## α-Al2O3 in R-3c, Zn on Al's site next to interstitial H, charge +2, spin 1, about C1 symmetry
PBEsol on HSE06 geometries results
total aluminum spin population: -0.02 electrons
total hydrogen spin population: 0.00 electrons
total oxygen spin population: 2.01 electrons
total zinc spin population: 0.00 electrons

## 2H-aluminum nitride, C–Mg defect pair (C(N)–Mg(Al)), defect charge -1, electron spin 1/2, point symmetry close to C_3v
r2SCAN on HSE06 geometries results
total aluminum spin population: 0.04 electrons
total carbon spin population: 0.67 electrons
total magnesium spin population: 0.08 electrons
total nitrogen spin population: 0.21 electrons